Q: What does hybrid DFT (HSE06) give for a silicon substitutional on hafnium next to a silicon substitutional on hafnium in monoclinic ordered Hf0.5Zr0.5O2 (Pc) (ordered mixed crystal) (remark: the host may rearrange around Si_Hf–Si_Hf(+2))?
A: The complex binding energy for Si_Hf^{1+} + Si_Hf^{1+} -> (Si_Hf–Si_Hf)^{2+} (positive means attraction) is 0.75 eV.